First-principles data

formula, symmetry, case, theory, anharmonic fundamental wavenumber without mode coupling [cm-1], ν_anh(0→2) [cm-1], anharmonic v = 0 → 1 transition wavenumber on deuteration (H → D) [cm-1], hydrogen-to-deuterium ratio of anharmonic vibrational wavenumbers, percentage change in wavenumber from harmonic to anharmonic [%]
boron nitride (BN), F4̄3m, "complex formed by a hydrogen interstitial and a vacant nitrogen site (Hᵢ–Va_N), charge 0, C3v symmetry, local vibrational mode: the only one, mainly a stretch of B-H", r2SCAN meta-GGA, 3140, 6182, 2320, 1.353, -2.9